Calculated properties

| formula | system | theory | remark | result |
|---|---|---|---|---|
| W(110) (clean surface) | reaction MoO2Cl2 → MoOCl2* + O* at a full inhibitor layer of aniline (bound by aniline → C6H6N* + ½ H2; 2.7 per nm²), 1.48 nm² cell, gas at 10 Pa | transition-state theory on rev-vdW-DF2//r2SCAN+rVV10 | not checked against measurements; a higher saddle may lie on the way; from a constrained structure, not a true saddle; other bonds change too; with estimated vibrations | lg(k_rev/s⁻¹), T = 400 °C 12.2; log10(r_fwd / s⁻¹) per site at 400 °C, reverse reaction neglected 4.2 |
| (0001)-oriented hexagonal La2O3 with a hydroxyl-terminated surface carrying 10.0 OH sites per nm² | reaction [C4H9S]* + HfCl4 → Cl* + [C4H9S]HfCl3 at a full inhibitor layer of butanethiol (bound by BuSH + OH* → C4H9S* + H2O; 5.8 per nm²), less one molecule per cell,, 1.20 nm² cell | rev-vdW-DF2//r2SCAN+rVV10 | not checked against measurements; other bonds change too; the slab has a lower form; the surface has many forms, and lower ones may exist | ΔE_rxn (separated reactants → separated products) 0.24 eV |
| SiO2 (amorphous, dried, strained exposed Si, 1.4 free OH/nm²) | reaction O-H* + Ru(tmm)(CO)3 → O-Ru(CO)3(tmm·H)* (Ru(tmm)(CO)3 = tricarbonyl(trimethylenemethane)ruthenium) at a full inhibitor layer of (dimethylamino)trimethylsilane (bound by SiMe3(NMe2) → SiC3H9* + C2H6N*; 0.7 per nm²), 1.45 nm² cell, gas at 10 Pa | transition-state theory on r2SCAN+rVV10 | not checked against measurements; one patch of a glass that a learned potential made; the product can fall back, so it assumes a further step that takes 1 s; the slab has a lower form; with estimated vibrations | log10 of the net rate per site in s⁻¹ at 150 °C, ignoring competing reactions -6.7; log10 of the net rate per site in s⁻¹ at 250 °C, ignoring competing reactions -7.3; log10 of the net rate per site in s⁻¹ at 350 °C, ignoring competing reactions -8.3 |
| Mo(110) with a (2×1) overlayer of 0.5 ML O in threefold hollow sites | reaction [C4H9S]* + HfCl4 → Cl* + [C4H9S]HfCl3 at a full inhibitor layer of butanethiol (bound by BuSH → C4H9S* + ½ H2; 5.0 per nm²), 1.82 nm² cell | r2SCAN+rVV10 | not checked against measurements; from a constrained structure, not a true saddle; the products lie above the transition state; the top may be a constrained point on the way into the layer | transition-state energy relative to the separated reactants 0.70 eV |